Q: What does PBE give for ZrMoWTiO8 (Pm, monoclinic) (remark: doubtful)?
A: The maximum local spin moment is 0.740 μB.

Task: estimate the HSE06 result for ScBiFe2O6 (R3) (spins ferromagnetic).
Answer: maximum local spin moment 3.975 μB

Task: estimate the PBE+U result for NaTlMnO2 (P21/c, monoclinic).
Answer: maximum local spin moment 4.500 μB

Q: What does PBE give for Mn4ZnAl11 (P4mm)?
A: The maximum local spin moment is 2.190 μB.